Calculated properties

Hacac/Ru(0001) adsorption system, Hacac: acetylacetone (enol)
functional: detailed balance with unit sticking on r2SCAN+rVV10//rev-vdW-DF2
remark: the same calculation in rev-vdW-DF2 missed its lab check on binding energies
log10 of the desorption rate constant in s⁻¹ (200 °C): -3.4
log10 of the desorption rate constant in s⁻¹ (300 °C): 0.6
log10 of the desorption rate constant in s⁻¹ (400 °C): 3.4

MoO₂I₂ adsorbed on the Mo (110) facet
functional: detailed balance with unit sticking on RPBE//rev-vdW-DF2
remark: the same calculation in rev-vdW-DF2 missed its lab check on binding energies
log10 of the desorption rate constant in s⁻¹ (200 °C): -23.3
log10 of the desorption rate constant in s⁻¹ (300 °C): -16.0
log10 of the desorption rate constant in s⁻¹ (400 °C): -10.9

c-[CH₂CH₂CH₂CH₂CHCH] adsorbed on Mo₅Si₃(110) with Si termination
functional: detailed balance with unit sticking on optB88-vdW//rev-vdW-DF2
remark: the same calculation in rev-vdW-DF2 missed its lab check on binding energies
log10 of the desorption rate constant in s⁻¹ (200 °C): 3.1
log10 of the desorption rate constant in s⁻¹ (300 °C): 5.7
log10 of the desorption rate constant in s⁻¹ (400 °C): 7.5

SiCl4 adsorbed on Ir(111)
functional: detailed balance with unit sticking on rev-vdW-DF2
remark: this method missed its lab check on binding energies
log10 of the desorption rate constant in s⁻¹ (200 °C): 11.2
log10 of the desorption rate constant in s⁻¹ (300 °C): 11.9
log10 of the desorption rate constant in s⁻¹ (400 °C): 12.3

RuO₄ on Ru/Si-terminated RuSi(110) (CsCl prototype)
functional: detailed balance with unit sticking on rev-vdW-DF2
remark: this method missed its lab check on binding energies
log10 of the desorption rate constant in s⁻¹ (200 °C): -32.5
log10 of the desorption rate constant in s⁻¹ (300 °C): -23.8
log10 of the desorption rate constant in s⁻¹ (400 °C): -17.7

chd adsorbed on Si-terminated tetragonal MoSi2(112), chd: 1,3-cyclohexadiene
functional: detailed balance with unit sticking on r2SCAN+rVV10//rev-vdW-DF2
remark: the same calculation in rev-vdW-DF2 missed its lab check on binding energies
log10 of the desorption rate constant in s⁻¹ (200 °C): -3.6
log10 of the desorption rate constant in s⁻¹ (300 °C): 0.2
log10 of the desorption rate constant in s⁻¹ (400 °C): 2.9

SiHI₃ on Si-terminated RhSi(011) in the MnP structure, indexed with b < a < c
functional: detailed balance with unit sticking on rev-vdW-DF2
remark: this method missed its lab check on binding energies; some starts fell apart, so it may be short-lived
log10 of the desorption rate constant in s⁻¹ (200 °C): 8.5
log10 of the desorption rate constant in s⁻¹ (300 °C): 9.9
log10 of the desorption rate constant in s⁻¹ (400 °C): 10.9

MoOI₄ adsorbate on Mo₃Si(110), Si-terminated
functional: detailed balance with unit sticking on RPBE//rev-vdW-DF2
remark: the same calculation in rev-vdW-DF2 missed its lab check on binding energies
log10 of the desorption rate constant in s⁻¹ (200 °C): -3.9
log10 of the desorption rate constant in s⁻¹ (300 °C): 0.0
log10 of the desorption rate constant in s⁻¹ (400 °C): 2.7

AlH2(EtCp) adsorbed on Al/Ni-terminated NiAl(110)
functional: detailed balance with unit sticking on optB88-vdW//rev-vdW-DF2
remark: the same calculation in rev-vdW-DF2 missed its lab check on binding energies; some starts fell apart, so it may be short-lived
log10 of the desorption rate constant in s⁻¹ (200 °C): -4.9
log10 of the desorption rate constant in s⁻¹ (300 °C): -1.1
log10 of the desorption rate constant in s⁻¹ (400 °C): 1.6

SiI₂ adsorbate on NbSi₂(101̄2), Si-terminated
functional: detailed balance with unit sticking on rev-vdW-DF2
remark: this method missed its lab check on binding energies; the surface itself rearranges; some starts fell apart, so it may be short-lived
log10 of the desorption rate constant in s⁻¹ (200 °C): -7.7
log10 of the desorption rate constant in s⁻¹ (300 °C): -3.4
log10 of the desorption rate constant in s⁻¹ (400 °C): -0.4

Si₃H₈ on the Sc/Si-terminated ScSi(010) surface (c < a < b setting)
functional: detailed balance with unit sticking on optB88-vdW//rev-vdW-DF2
remark: the same calculation in rev-vdW-DF2 missed its lab check on binding energies; some starts fell apart, so it may be short-lived
log10 of the desorption rate constant in s⁻¹ (200 °C): -4.3
log10 of the desorption rate constant in s⁻¹ (300 °C): -0.1
log10 of the desorption rate constant in s⁻¹ (400 °C): 2.8

MoO₂Br on β-Mo₂N(001) with both Mo and N atoms in the terminating layer
functional: detailed balance with unit sticking on r2SCAN+rVV10//rev-vdW-DF2
remark: the same calculation in rev-vdW-DF2 missed its lab check on binding energies
log10 of the desorption rate constant in s⁻¹ (200 °C): -42.1
log10 of the desorption rate constant in s⁻¹ (300 °C): -31.5
log10 of the desorption rate constant in s⁻¹ (400 °C): -24.0